Simulation summary

[r2SCAN+rVV10] cubic Ba4BiTe3 [No. 221]: bismuth electric field gradient (V_zz) = 0.00 ×10²¹ V/m², tellurium electric field gradient (V_zz) = -1.20 ×10²¹ V/m², η of the EFG at Te = 0.00
[r²SCAN] orthorhombic Sc3NiIr2 [No. 65]: nickel electric field gradient (V_zz) = 0.93 ×10²¹ V/m², η of the EFG at Ni = 0.16, unsigned quadrupole coupling constant (QCC) of Ni = 3.64 MHz, highest nuclear quadrupole resonance frequency of nickel = 1.83 MHz
[r2SCAN+rVV10] tetragonal CsRb2VSe4 [No. 121]: cesium electric field gradient (V_zz) = -13.0 ×10²¹ V/m², η of the EFG at Cs = 0.00, unsigned quadrupole coupling constant (QCC) of Cs = 1.08 MHz, highest nuclear quadrupole resonance frequency of cesium = 0.230 MHz, rubidium electric field gradient (V_zz) = -7.39 ×10²¹ V/m², η of the EFG at Rb = 0.18
[r²SCAN] hexagonal YScCTe [No. 187]: yttrium electric field gradient (V_zz) = 1.78 ×10²¹ V/m², η of the EFG at Y = 0.00, scandium electric field gradient (V_zz) = 0.62 ×10²¹ V/m², η of the EFG at Sc = 0.00, unsigned quadrupole coupling constant (QCC) of Sc = 3.30 MHz, highest nuclear quadrupole resonance frequency of scandium = 0.706 MHz
[r2SCAN+rVV10] tetragonal Rb2PbI2Br2 [No. 139]: rubidium electric field gradient (V_zz) = -1.02 ×10²¹ V/m², η of the EFG at Rb = 0.00, unsigned quadrupole coupling constant (QCC) of Rb = 3.30 MHz, highest nuclear quadrupole resonance frequency of rubidium = 1.65 MHz, lead electric field gradient (V_zz) = -9.50 ×10²¹ V/m², η of the EFG at Pb = 0.00
[r²SCAN] rhombohedral Mg2Zn15Ga2 [No. 166]: magnesium electric field gradient (V_zz) = 0.89 ×10²¹ V/m², η of the EFG at Mg = 0.00, unsigned quadrupole coupling constant (QCC) of Mg = 4.28 MHz, highest nuclear quadrupole resonance frequency of magnesium = 1.28 MHz, gallium electric field gradient (V_zz) = -6.02 ×10²¹ V/m², η of the EFG at Ga = 0.00
[r²SCAN] MnRhZn2 [I4/mmm]: manganese electric field gradient (V_zz) = 5.56 ×10²¹ V/m², η of the EFG at Mn = 0.00, unsigned quadrupole coupling constant (QCC) of Mn = 44.4 MHz, highest nuclear quadrupole resonance frequency of manganese = 13.3 MHz, rhodium electric field gradient (V_zz) = 1.61 ×10²¹ V/m², η of the EFG at Rh = 0.00
[r²SCAN] monoclinic NbVPd4 [No. 12]: niobium electric field gradient (V_zz) = 3.86 ×10²¹ V/m², η of the EFG at Nb = 0.36, unsigned quadrupole coupling constant (QCC) of Nb = 29.9 MHz, highest nuclear quadrupole resonance frequency of niobium = 4.92 MHz, vanadium electric field gradient (V_zz) = 1.85 ×10²¹ V/m², η of the EFG at V = 0.76
[r²SCAN] ScNiRu2C [P4/mmm]: scandium electric field gradient (V_zz) = -1.49 ×10²¹ V/m², η of the EFG at Sc = 0.00, unsigned quadrupole coupling constant (QCC) of Sc = 7.94 MHz, highest nuclear quadrupole resonance frequency of scandium = 1.70 MHz, nickel electric field gradient (V_zz) = 3.74 ×10²¹ V/m², η of the EFG at Ni = 0.00
[r²SCAN] CmIrH6 [R-3m]: hydrogen electric field gradient (V_zz) = 1.22 ×10²¹ V/m², η of the EFG at H = 0.26, unsigned quadrupole coupling constant (QCC) of H = 0.084 MHz, highest nuclear quadrupole resonance frequency of hydrogen = 0.069 MHz
[r²SCAN] tetragonal Ba2MnZn2As2O2 [No. 139]: barium electric field gradient (V_zz) = -0.03 ×10²¹ V/m², manganese electric field gradient (V_zz) = 13.1 ×10²¹ V/m², η of the EFG at Mn = 0.00, unsigned quadrupole coupling constant (QCC) of Mn = 104 MHz, highest nuclear quadrupole resonance frequency of manganese = 31.3 MHz, zinc electric field gradient (V_zz) = -0.70 ×10²¹ V/m²
[r²SCAN] monoclinic CaMgAuIn [No. 12]: calcium electric field gradient (V_zz) = 2.49 ×10²¹ V/m², η of the EFG at Ca = 0.57, unsigned quadrupole coupling constant (QCC) of Ca = 2.45 MHz, highest nuclear quadrupole resonance frequency of calcium = 0.508 MHz, magnesium electric field gradient (V_zz) = 1.28 ×10²¹ V/m², η of the EFG at Mg = 0.54
[r2SCAN+U] cubic potassium manganate(V) [No. 198]: manganese electric field gradient (V_zz) = 0.164 ×10²¹ V/m², η of the EFG at Mn = 0.00, unsigned quadrupole coupling constant (QCC) of Mn = 1.31 MHz, highest nuclear quadrupole resonance frequency of manganese = 0.392 MHz
[r²SCAN] hexagonal Y3Mg3IrCuGa [No. 174]: copper electric field gradient (V_zz) = 2.09 ×10²¹ V/m², η of the EFG at Cu = 0.00, unsigned quadrupole coupling constant (QCC) of Cu = 11.1 MHz, highest nuclear quadrupole resonance frequency of copper = 5.55 MHz, gallium electric field gradient (V_zz) = 4.66 ×10²¹ V/m², η of the EFG at Ga = 0.00
[r²SCAN] tetragonal CaZn2GaAl [No. 119]: calcium electric field gradient (V_zz) = 1.37 ×10²¹ V/m², η of the EFG at Ca = 0.00, unsigned quadrupole coupling constant (QCC) of Ca = 1.35 MHz, highest nuclear quadrupole resonance frequency of calcium = 0.290 MHz, zinc electric field gradient (V_zz) = -3.10 ×10²¹ V/m², η of the EFG at Zn = 0.27
[r²SCAN] Y2Cu4GaGe3 [P-4m2]: yttrium electric field gradient (V_zz) = 3.72 ×10²¹ V/m², η of the EFG at Y = 0.47, gallium electric field gradient (V_zz) = -7.84 ×10²¹ V/m², η of the EFG at Ga = 0.00, unsigned quadrupole coupling constant (QCC) of Ga = 32.4 MHz, highest nuclear quadrupole resonance frequency of gallium = 16.2 MHz
[r2SCAN+rVV10] monoclinic TlReOBr4 [No. 12]: thallium electric field gradient (V_zz) = -3.77 ×10²¹ V/m², η of the EFG at Tl = 0.98, rhenium electric field gradient (V_zz) = -37.6 ×10²¹ V/m², η of the EFG at Re = 0.13, unsigned quadrupole coupling constant (QCC) of Re = 1763 MHz, highest nuclear quadrupole resonance frequency of rhenium = 527 MHz
[r²SCAN] orthorhombic Rh2In [No. 62]: indium electric field gradient (V_zz) = 4.72 ×10²¹ V/m², η of the EFG at In = 0.55, unsigned quadrupole coupling constant (QCC) of In = 88.1 MHz, highest nuclear quadrupole resonance frequency of indium = 14.3 MHz
[r²SCAN] Mo3Zn3C [Fd-3m]: molybdenum electric field gradient (V_zz) = -11.5 ×10²¹ V/m², η of the EFG at Mo = 0.33, unsigned quadrupole coupling constant (QCC) of Mo = 6.14 MHz, highest nuclear quadrupole resonance frequency of molybdenum = 1.81 MHz, carbon electric field gradient (V_zz) = 0.07 ×10²¹ V/m², η of the EFG at C = 0.00
[r²SCAN] YSc2N [R-3m]: yttrium electric field gradient (V_zz) = -13.9 ×10²¹ V/m², η of the EFG at Y = 0.00, scandium electric field gradient (V_zz) = -0.01 ×10²¹ V/m², nitrogen electric field gradient (V_zz) = 0.09 ×10²¹ V/m², η of the EFG at N = 0.00, unsigned quadrupole coupling constant (QCC) of N = 0.046 MHz
[r²SCAN] cubic Ga2Sn [No. 227]: gallium electric field gradient (V_zz) = -2.24 ×10²¹ V/m², η of the EFG at Ga = 0.00, unsigned quadrupole coupling constant (QCC) of Ga = 9.28 MHz, highest nuclear quadrupole resonance frequency of gallium = 4.64 MHz, tin electric field gradient (V_zz) = 0.00 ×10²¹ V/m²
[r2SCAN+rVV10] triclinic C32H34B2N4O4 [No. 2]: boron electric field gradient (V_zz) = 3.24 ×10²¹ V/m², η of the EFG at B = 0.40, unsigned quadrupole coupling constant (QCC) of B = 3.18 MHz, highest nuclear quadrupole resonance frequency of boron = 1.63 MHz
[r²SCAN] orthorhombic BiNiTe [No. 31]: bismuth electric field gradient (V_zz) = 56.8 ×10²¹ V/m², η of the EFG at Bi = 0.01, unsigned quadrupole coupling constant (QCC) of Bi = 580 MHz, highest nuclear quadrupole resonance frequency of bismuth = 96.6 MHz, nickel electric field gradient (V_zz) = 1.89 ×10²¹ V/m², η of the EFG at Ni = 0.02
[r2SCAN+rVV10] tetragonal RbNaS [No. 129]: rubidium electric field gradient (V_zz) = 0.98 ×10²¹ V/m², η of the EFG at Rb = 0.00, unsigned quadrupole coupling constant (QCC) of Rb = 3.17 MHz, highest nuclear quadrupole resonance frequency of rubidium = 1.59 MHz, sodium electric field gradient (V_zz) = 0.26 ×10²¹ V/m², η of the EFG at Na = 0.00
[r²SCAN] Y6PtAs2S3 [C2/m]: arsenic electric field gradient (V_zz) = 1.57 ×10²¹ V/m², η of the EFG at As = 0.76, unsigned quadrupole coupling constant (QCC) of As = 11.8 MHz, highest nuclear quadrupole resonance frequency of arsenic = 6.45 MHz
[r²SCAN] triclinic sodium lanthanum double sulfate [No. 2]: sodium electric field gradient (V_zz) = 0.58 ×10²¹ V/m², η of the EFG at Na = 0.55, unsigned quadrupole coupling constant (QCC) of Na = 1.46 MHz, highest nuclear quadrupole resonance frequency of sodium = 0.764 MHz, lanthanum electric field gradient (V_zz) = -3.19 ×10²¹ V/m², η of the EFG at La = 0.91
[r2SCAN+U] monoclinic AgCoTeO6 [No. 9]: tellurium electric field gradient (V_zz) = 6.19 ×10²¹ V/m², η of the EFG at Te = 0.66
[r2SCAN+rVV10] hexagonal C15H15Hf [No. 176]: hafnium electric field gradient (V_zz) = 0.00 ×10²¹ V/m²
[r²SCAN] tetragonal Ni9GaSi2 [No. 123]: gallium electric field gradient (V_zz) = 0.64 ×10²¹ V/m², η of the EFG at Ga = 0.00, unsigned quadrupole coupling constant (QCC) of Ga = 2.66 MHz, highest nuclear quadrupole resonance frequency of gallium = 1.33 MHz, silicon electric field gradient (V_zz) = -0.16 ×10²¹ V/m², η of the EFG at Si = 0.00
[r2SCAN+U] tetragonal Sr2FeTiO6 [No. 123]: titanium electric field gradient (V_zz) = 2.44 ×10²¹ V/m², η of the EFG at Ti = 0.00, unsigned quadrupole coupling constant (QCC) of Ti = 14.5 MHz, highest nuclear quadrupole resonance frequency of titanium = 3.12 MHz
[r²SCAN] monoclinic Na3Gd(BO3)2 [No. 14]: gadolinium electric field gradient (V_zz) = -6.57 ×10²¹ V/m², η of the EFG at Gd = 0.47, unsigned quadrupole coupling constant (QCC) of Gd = 202 MHz, highest nuclear quadrupole resonance frequency of gadolinium = 105 MHz
[r2SCAN+rVV10] tetragonal Li3CuI4 [No. 121]: copper electric field gradient (V_zz) = 0.024 ×10²¹ V/m², η of the EFG at Cu = 0.00, unsigned quadrupole coupling constant (QCC) of Cu = 0.129 MHz, highest nuclear quadrupole resonance frequency of copper = 0.064 MHz, iodine electric field gradient (V_zz) = 13.1 ×10²¹ V/m², η of the EFG at I = 0.07